Calculated properties

[SevenNet-0 (machine-learned potential)] Nd2Bi3SbO8I2 [I4mm, No. 107]: arithmetic mean of the Voigt and Reuss shear moduli = 23.52 GPa, VRH-averaged elastic modulus E = 61.31 GPa, maximum phonon frequency at Γ (simulation cell) = 520.0 cm^-1, mixing energy relative to NdBi2O4I and NdSb2O4I in the P4/mmm structure = -10.08 meV/atom, Hill-averaged Poisson ratio = 0.303, isotropic aggregate VP = 3.311 km s⁻¹
[HISS+SOC] W3MoS6Se2 [Imm2], Te substituting for Se, 1 in 4: computed width of the largest electronic gap close to EF = 0.911 eV, computed energy of the lowest unoccupied state relative to the highest occupied state = 0.911 eV